According to r2SCAN meta-GGA, tetragonal La5PtCu2 (space group #140) has an average Bader volume per La atom of 27.2 Å3, an average Bader volume per Pt atom of 35.6 Å3 and an average Bader volume per Cu atom of 24.4 Å3.
According to r2SCAN+rVV10, AgSnAsSe3 (space group P21/m) has an elastic tensor component C44 of 19.8 GPa, an elastic tensor component C55 of 12.0 GPa, an elastic tensor component C66 of 35.9 GPa, an elastic tensor component C15 of -10.7 GPa, an elastic tensor component C25 of -3.5 GPa and an elastic tensor component C35 of -6.4 GPa.
According to r2SCAN+U, monoclinic Na2CaPuO4 (space group #10) has a Pu–O nearest-neighbor distance of 2.17 angstrom, a Ca–O nearest-neighbor distance of 2.36 angstrom and a Na–O nearest-neighbor distance of 2.43 angstrom.
At the r2SCAN meta-GGA level, orthorhombic Sr4NiGa3 (space group #25) shows a shear modulus of 15.6 GPa, a Young's modulus (Y) of 40.3 GPa, a Poisson coefficient of 0.29, a density ρ of 4.29 g/cm³, a bulk modulus of 30.5 GPa and a universal anisotropy index A^U of 1.5.
At the r2SCAN meta-GGA level, trigonal Cu8In3Sn (space group #156) shows an ε2^inter(0.5 eV) of 73, an ε2^inter(0.75 eV) of 50, an ε2^inter(1 eV) of 52, an ε2^inter(1.25 eV) of 64, an ε2^inter(1.5 eV) of 43 and an ε2^inter(2 eV) of 20.
At the r2SCAN+rVV10 level, C18H12F2O6 (space group P21/c) shows an electron effective mass me* along the b direction of 1.4 m_0 and an electron mass 14° off the c-axis of 29 m_0.
At the HSE06 hybrid DFT level, triclinic Ca2CrTa2O8 (space group #2) shows a computed bandgap of 3.52 eV.
At the r2SCAN meta-GGA level, rhombohedral LiMo6S8 (space group #148) shows an ε2^inter(0.5 eV) of 28, an ε2^inter(0.75 eV) of 11, an ε2^inter(1 eV) of 6.4, an ε2^inter(1.25 eV) of 4.0, an ε2^inter(1.5 eV) of 5.2 and an ε2^inter(2 eV) of 12.